Computed values

* SiH2Cl2 adsorbed on Si(100)-(2×1) with one NH2 and one H per dimer, all NH2 on the same side of the row, coverage 0.85 × 10¹⁴ cm⁻², molecular state: r2SCAN+rVV10 (remark: at best metastable, as a reacted form is lower in r2SCAN+rVV10) deformation energy of the surface 0.26 eV, deformation energy of the adsorbate 0.73 eV, interaction energy of the deformed adsorbate and surface -1.47 eV, nonlocal dispersion term of the adsorption energy -0.29 eV, zero-point energy change on adsorption 0.03 eV, highest harmonic wavenumber of the adsorbate 2219 cm-1